Sr2HfZrN4 [C2/m], +4.5% uniaxial strain along [100] by vdW-DF-C09 → strain energy 28.12 meV atom⁻¹, axial stress under uniaxial loading (tensile positive) 13.95 GPa